{"compound": "the gas-phase dissociation Mo(iPrCp)H⁺ → Mo(iPrCp)⁺ (rearranged) + H", "method": "ωB97M-V//ωB97X-D3(BJ)", "remark": "not checked against measurements; a ground state's spin is unsure", "reaction energy for dissociation at 0 K [eV]": 2.57}